{"formula": "interstitial hydrogen just below the silicon-terminated (110) surface of Mo3Si", "case": "the most weakly bound atom of an adsorbed layer of 10.3 H atoms/nm² (7 per cell), with the others left on the surface, most stable site up to 2.15 Å deep", "xc": "RPBE on rescaled rev-vdW-DF2 geometries", "remark": "the same calculation in rev-vdW-DF2 missed its lab check on pure metals", "E − E(H on surface) [eV]": 0.66}
{"formula": "subsurface interstitial H under the W(100) surface", "case": "1.2 H atoms/nm², most stable site 2.15 to 4.3 Å deep", "xc": "r²SCAN+rVV10 on rescaled rev-vdW-DF2 geometries", "remark": "the same calculation in rev-vdW-DF2 missed its lab check on pure metals", "E − E(H on surface) [eV]": 1.82}
{"formula": "interstitial H in the Ru(10-11) subsurface", "case": "1.5 H atoms/nm², most stable site 2.15 to 4.3 Å deep", "xc": "BEEF-vdW on rescaled rev-vdW-DF2 geometries", "remark": "the same calculation in rev-vdW-DF2 missed its lab check on pure metals", "E − E(H on surface) [eV]": 0.90}
{"formula": "Si/Ti-terminated Ti5Si3(0001) with H in a subsurface interstitial position", "case": "the most weakly bound atom of an adsorbed layer of 10.4 H atoms/nm² (5 per cell), with the others left on the surface, most stable site 2.15 to 4.3 Å deep", "xc": "BEEF-vdW on rescaled rev-vdW-DF2 geometries", "remark": "the same calculation in rev-vdW-DF2 missed its lab check on pure metals", "E − E(H on surface) [eV]": -0.40}